First-principles data

formula; space group; system; functional; remark; Eb to the dislocation (Eb > 0 attractive), EF − E_VBM = 0.14 eV [eV]; Eb to the dislocation (Eb > 0 attractive), EF − E_VBM = 0.73 eV [eV]
Si; Fd-3m; K_i at the 30° Shockley partial, Burgers vector 1/6⟨112⟩, line along ⟨110⟩, glide plane (111), core structure: glide set, with its core atoms paired along the line, one defect per 15.4 Å of line; r2SCAN; this method missed its lab check; 3.84; 3.51